Calculated properties

bare RuO2(110), ordered monolayer of the thiol C4H10S (R-SH → RS* + H*, R = butyl, H* on a surface anion)
functional: rev-vdW-DF2
remark: this kind of calculation missed its lab check; r2SCAN+rVV10's magnetism here may be an artefact; at one density or more, without spin, though the layer may be magnetic
molecular areal density of lowest energy per molecule (candidates 2.55, 3.4 and 5.1): 2.55 molecules/nm²